HSE06@PBE gives wurtzite AlN (P63mc) a calculated minimum vertical band gap of 5.620 eV. Measurements on it find a band gap of 6.2 eV (wurtzite, 300 K, direct).

GW (G0W0 from PBE) predicts that rutile SnO$_{2}$ (P4$_{2}$/mnm) (+1% biaxial strain in the (001) plane) has a calculated minimum vertical band gap of 1.707 eV. In the lab, unstrained SnO2 (tetragonal, P42/mnm) shows a band gap of 3.6 eV.